Simulation summary

* Zr₉Be₈Si₄Te₃ (P6̄2m, No. 189): DFT (r2SCAN) energy of formation -0.75 eV per atom
* RbBr₃ (I4/mcm, No. 140): DFT (r2SCAN) energy of formation -1.03 eV per atom [experiment: RbBr3 (Pnma): formation enthalpy = -100 kcal/mol (298 K)]
* MnAl (P4/mmm, No. 123), non-spin-polarized: DFT (r2SCAN) energy of formation 0.17 eV per atom [experiment: MnAl (phase not stated): formation enthalpy = -43.4 kJ/mol]
* Fe₂NiPtN (P4/mmm, No. 123): DFT-PBE energy of formation -0.14 eV per atom